Simulation summary

compound, system, theory, remark, "log10 γ (reaction probability per gas-phase collision with the surface, no blocking by the layer, 300 °C)"
reaction Rh(EtCp)(chd)* → Rh(EtCp)* + chd* on Rh(111) precovered with 5.7 NH per nm², "1.57 nm² cell, chd: 1,3-cyclohexadiene", harmonic transition-state theory on RPBE//rev-vdW-DF2, "the path may rise further; a lower path may have been missed; only an estimate, as no saddle converged; may be too fast, as any rise to the separated fragments isn't counted", -24.9
the reaction CH3CH2OH* → CH3CH2O* + H* on Mo(110) precovered with 3.6 PF3 per nm², 1.12 nm² cell, harmonic transition-state theory on r2SCAN+rVV10//rev-vdW-DF2, the same calculation in rev-vdW-DF2 missed its lab check on clean surfaces' barriers; any barrier to entering the layer is left out, 0.0
HI* → H* + I* on I-precovered Ir(111) (5.8 I atoms/nm²), 1.03 nm² cell, harmonic transition-state theory on r2SCAN+rVV10//rev-vdW-DF2, the same calculation in rev-vdW-DF2 missed its lab check on clean surfaces' barriers; any barrier to entering the layer is left out, 0.0
reaction CH3CH2OH* → CH3CHOH* + H* on Ru(0001) precovered with 1.3 DMBD per nm², "1.59 nm² cell, dmbd: 2,3-dimethylbutadiene", harmonic transition-state theory on optB88-vdW//rev-vdW-DF2, the same calculation in rev-vdW-DF2 missed its lab check on clean surfaces' barriers; any barrier to entering the layer is left out, -3.6